r2SCAN+rVV10 gives a C atom (in C8H24N4Ta; bonded to 3 H and N; one of 8 alike) of the adsorbed product of the step Ta(NMe2)5 → Ta(NMe2)4* + NMe2* on pristine tungsten (110) substrate (coverage 0.88 per nm²) (remark: the product may have lower forms) a smallest bond length d(C–H) of 1.08 Å, a largest bond length d(C–H) of 1.12 Å, a bond distance R(C–N) of 1.47 Å and a height z (z = 0 at the top heavy atom of the adsorbate-free surface) of 2.8 Å.
r2SCAN+rVV10 gives a C atom (in C8H20N2Si; bonded to 2 H, N and C; one of 4 alike) of reacted SiH2(NEt2)2 (split into C8H20N2Si (on Ir) and 2 × H (on Ir)) on pristine iridium (111) substrate (coverage 0.63 per nm²) (remark: other products may be lower) a smallest bond length d(C–H) of 1.09 Å, a largest bond length d(C–H) of 1.10 Å, a bond distance R(C–N) of 1.47 Å, a carbon–carbon bond length of 1.52 Å and a height z (z = 0 at the top heavy atom of the adsorbate-free surface) of 4.6 Å.
r2SCAN+rVV10 predicts that a C atom (in C2H6N; bonded to 3 H and N; C-N 1.42 Å) of reacted HfCp(NMe2)3 (split into C9H17HfN2 (on Al and N) and C2H6N (on Al)) on clean (10-10)-oriented AlN surface (coverage 0.59 per nm²) (remark: other products may be lower) has a smallest bond length d(C–H) of 1.09 Å, a largest bond length d(C–H) of 1.16 Å and a height z (z = 0 at the top heavy atom of the adsorbate-free surface) of 2.1 Å.
r2SCAN+rVV10 gives a C atom (in C2H6Ga; bonded to 3 H and Ga; C-Ga 1.94 Å) of reacted GaMe3 (split into C2H6Ga (on O) and CH3 (on Ga)) on bare β-Ga2O3(010) (coverage 0.73 per nm²) (remark: the surface is metastable, as it has a lower form; other products may be lower) a smallest bond length d(C–H) of 1.09 Å, a largest bond length d(C–H) of 1.10 Å and a height z (z = 0 at the top heavy atom of the adsorbate-free surface) of 2.5 Å.
r2SCAN+rVV10 predicts that a C atom (in a molecule with no bond to the surface; bonded to 2 H and 2 C; one of 2 alike) of intact adsorbed Ru(EtCp)2 on clean (100)-oriented MgO surface (coverage 0.71 per nm²) has a smallest bond length d(C–H) of 1.09 Å, a largest bond length d(C–H) of 1.10 Å, a smallest bond length d(C–C) of 1.50 Å, a maximum bond distance r_max(C–C) of 1.52 Å and a height z (z = 0 at the top heavy atom of the adsorbate-free surface) of 4.5 Å.
r2SCAN+rVV10 predicts that a C atom (in a molecule with no bond to the surface; bonded to 3 H and N; one of 8 alike) of intact adsorbed Mo(NMe2)4 on α-cristobalite SiO2(101) with 4.9 single silanols per nm² (coverage 0.61 per nm²) has a smallest bond length d(C–H) of 1.09 Å, a largest bond length d(C–H) of 1.10 Å, a bond distance R(C–N) of 1.45 Å and a height z (z = 0 at the top heavy atom of the adsorbate-free surface) of 3.4 Å.
r2SCAN+rVV10 predicts that a C atom (in C6H18N3Sn; bonded to 3 H and N; one of 6 alike) of reacted Sn(NMe2)4 (split into C6H18N3Sn (on Ni and Si) and C2H6N (on Si)) on bare NiSi (010) substrate (Pnma axes, b < a, c) (coverage 0.44 per nm²) (remark: the thin slab distorts; the surface is metastable, as it has a lower form; other products may be lower) has a smallest bond length d(C–H) of 1.09 Å, a largest bond length d(C–H) of 1.10 Å, a bond distance R(C–N) of 1.49 Å and a height z (z = 0 at the top heavy atom of the adsorbate-free surface) of 2.7 Å.
r2SCAN+rVV10 predicts that a C atom (bonded to 3 H and N; one of 6 alike) of intact adsorbed ZrCp(NMe2)3 on amorphous Al2O3 with 7.2 OH groups/nm² (coverage 0.45 per nm²) (remark: one small patch, and a learned potential made the glass; the surface is metastable, as it has a lower form; at best metastable, as a reacted form is lower; a bond of the surface opens) has a smallest bond length d(C–H) of 1.09 Å, a largest bond length d(C–H) of 1.10 Å, a bond distance R(C–N) of 1.46 Å and a height z (z = 0 at the top heavy atom of the adsorbate-free surface) of 2.4 Å.
r2SCAN+rVV10 gives a C atom (in C9H24N3Ti; bonded to 3 H and N; C-N 1.44 Å) of reacted Ti(NEtMe)4 (split into C9H24N3Ti (on Si and Ti) and C3H8N (on Ti)) on bare C54-phase TiSi2(001) (coverage 0.64 per nm²) (remark: the thin slab distorts; the surface is metastable, as it has a lower form; other products may be lower) a smallest bond length d(C–H) of 1.10 Å, a largest bond length d(C–H) of 1.12 Å and a height z (z = 0 at the top heavy atom of the adsorbate-free surface) of 2.7 Å.
r2SCAN+rVV10 predicts that a C atom (bonded to 3 H and Al; one of 2 alike) of intact adsorbed AlMe2(OiPr) on bare Cu(111) (coverage 0.67 per nm²) has a smallest bond length d(C–H) of 1.09 Å, a largest bond length d(C–H) of 1.10 Å, a bond distance R(C–Al) of 1.97 Å and a height z (z = 0 at the top heavy atom of the adsorbate-free surface) of 3.1 Å.
r2SCAN+rVV10 gives a C atom (bonded to 3 H and N; one of 4 alike) of intact adsorbed Hf(NEtMe)4 on hydroxylated (-111) facet of m-HfO2 bearing 2.3 terminal and 2.3 bridging OH groups plus 2.3 adsorbed H2O per nm² (coverage 0.76 per nm²) (remark: at best metastable, as a reacted form is lower; a bond of the surface opens) a smallest bond length d(C–H) of 1.09 Å, a largest bond length d(C–H) of 1.10 Å, a bond distance R(C–N) of 1.45 Å and a height z (z = 0 at the top heavy atom of the adsorbate-free surface) of 1.3 Å.
r2SCAN+rVV10 predicts that a C atom (bonded to 2 H, C and Zn; C-C 1.52 Å, C-Zn 1.95 Å) of intact adsorbed ZnEt2 on (0001) face of ruthenium with 25% of its hcp hollows filled by oxygen in a 2×2 superstructure (coverage 0.57 per nm²) (remark: at best metastable, as a reacted form is lower) has a smallest bond length d(C–H) of 1.09 Å, a largest bond length d(C–H) of 1.10 Å and a height z (z = 0 at the top heavy atom of the adsorbate-free surface) of 2.5 Å.
r2SCAN+rVV10 gives a C atom (in C8H10O2Ru; bonded to 3 H and C; one of 2 alike) of the adsorbed product of the step Ru(dmbd)(CO)3 → Ru(dmbd)(CO)2* + CO* (dmbd = 2,3-dimethylbutadiene) on Pt(111)-(2×2) with 0.25 ML of O in fcc sites (coverage 0.94 per nm²) (remark: the program warned about the relaxation's electronic state; the product may have lower forms) a smallest bond length d(C–H) of 1.09 Å, a largest bond length d(C–H) of 1.10 Å, a carbon–carbon bond length of 1.49 Å and a height z (z = 0 at the top heavy atom of the adsorbate-free surface) of 2.5 Å.
r2SCAN+rVV10 gives a C atom (in C4H13N2OSn; bonded to 3 H and N; one of 4 alike) of the adsorbed product of the step O-Sn(NMe2)3* + H2O → O-Sn(NMe2)2(OH)* + HNMe2 (earlier: Sn(NMe2)4 binds at O-H and loses NMe2 as HNMe2) on surface-hydroxylated bixbyite-structured In2O3(111) bearing 3.4 bridge-bonded OH per nm² (coverage 0.56 per nm²) (remark: the product may have lower forms) a smallest bond length d(C–H) of 1.09 Å, a largest bond length d(C–H) of 1.10 Å, a bond distance R(C–N) of 1.47 Å and a height z (z = 0 at the top heavy atom of the adsorbate-free surface) of 2.0 Å.
r2SCAN+rVV10 predicts that a C atom (in C2H6FSi; bonded to 3 H and Si, and to Mo of the surface) of reacted SiMe3F (split into C2H6FSi (on Mo) and CH3 (on Mo)) on bare Mo(110) (coverage 0.89 per nm²) (remark: other products may be lower) has a smallest bond length d(C–H) of 1.09 Å, a largest bond length d(C–H) of 1.12 Å, a bond distance R(C–Si) of 1.91 Å, a C–Mo(surf) bond length of 2.64 Å and a height z (z = 0 at the top heavy atom of the adsorbate-free surface) of 2.7 Å.
r2SCAN+rVV10 predicts that a C atom (in C3H9Si; bonded to 3 H and Si; one of 3 alike) of reacted SiHMe3 (split into C3H9Si (on O) and OH (with O from the slab, with no bond to the surface)) on clean (111)-oriented Cu2O surface (coverage 0.81 per nm²) (remark: another termination may be more stable; the surface is metastable, as it has a lower form; includes a rearrangement of the slab; other products may be lower) has a smallest bond length d(C–H) of 1.09 Å, a largest bond length d(C–H) of 1.10 Å, a bond distance R(C–Si) of 1.85 Å and a height z (z = 0 at the top heavy atom of the adsorbate-free surface) of 2.4 Å.